Calculated properties

crystal  symmetry  system  measured  functional  calculated energy gap [eV]
HfGeSeTe3  Cmc21  at 6 GPa  -  revPBE0  1.0
Y5ScAl2O2  Amm2  -  -  HISS  0.0
zinc-blende mercury selenide  F-43m  +3% shear strain between [001] and [110]  unstrained HgSe (F-43m): band gap 0.0 eV (zero-gap material)  mBEEF  0.0
rocksaline MoMgN2  -  +3% shear strain between [11-20] and [0001]  -  PBEsol  0.7
InSc4SeS2  P2/m  -  -  PBEsol  0.0
SnPb3S4  Pmma  -  -  PBEsol  0.0
RuAsSe  P21  +3% biaxial strain in the (001) plane  -  HSE06  1.7
C6H12N2O4  P-1  at 4 GPa  -  LC-ωPBE  10.3
CoCs2SeSF  Cm  +1% uniaxial strain along [11-20]  -  PBEsol+DMFT  0.6
Ni5Co2SiGe3  P3m1  -  -  PBEsol+DMFT  0.0
Zn2Mg2S3Te  R3m  -  -  TASK  1.8
CH7Ga3O  P-1  -  -  r2SCAN+D3(BJ)  3.1
Bi2TiSb  Cmc21  on the lattice of HfBi2Sb  -  SCAN  0.0
zircon gadolinium vanadate  -  -  -  HSE06  4.4
IrGe4  P3121  -3% biaxial strain in the (0001) plane  -  HISS  0.0
W2S3Se  Cm  +1.2% biaxial strain in the (100) plane  -  HSE06@PBE  1.3